compound	space group	system	method	formation energy [eV per atom]
ordered HfGe0.5Si0.5	P-4m2, tetragonal	without spin polarization	DFT-r2SCAN	0.36
AgScZrSe4	Imma	-	DFT-PBE	-1.21
PaSbTe	I4/mmm	-	r2SCAN+rVV10	-0.83
KMg(CO3)(HCO3)·H2O	P21, monoclinic	-	PBE0	-1.64
Cr2Ge2La	I4/mmm, tetragonal	-	DFT-PBE	-0.37
(CH4N2)(C2N2S4)	P1, triclinic	-	r2SCAN+D3	0.13
CuKLa2S6	C2/c, monoclinic	-	r2SCAN+rVV10	-1.60
Yb2LuO2(BO3)	P2/m	-	DFT-r2SCAN	-3.18